First-principles data

[r2SCAN+rVV10] SrPd5 (P6/mmm), (11-20) surface: vacuum work function = 4.11 eV
[r²SCAN] (110) ScTi2N3 surface (I4/mmm, no. 139): vacuum work function = 2.47 eV
[PBEsol] (010) Pr2Rh2Cu surface (Cmce, no. 64): vacuum work function = 2.84 eV
[r²SCAN] (130) CeV2O5 surface (Pbam, no. 55): vacuum work function = 3.91 eV
[r2SCAN+rVV10] (001) Ho3Ga4 surface (Immm, no. 71): vacuum work function = 2.82 eV
[r²SCAN] (001) ZrNb5C4 surface (C2/m, no. 12): vacuum work function = 3.24 eV
[r²SCAN] (221) ScRu2Al surface (P4/mmm, no. 123): vacuum work function = 3.94 eV
[r²SCAN] (310) Ti4Fe surface (I4/m, no. 87): vacuum work function = 4.02 eV
[PBEsol] (01-18) TiNb2C2 surface (R-3m, no. 166): vacuum work function = 3.78 eV
[r²SCAN] (001) HfTi5C3 surface (C2/m, no. 12): vacuum work function = 4.39 eV
[r²SCAN] TcZnSn4 (I4/mcm), (114) surface: vacuum work function = 4.27 eV
[r²SCAN] UCo2Ge2 (I4/mmm), (102) surface: vacuum work function = 3.99 eV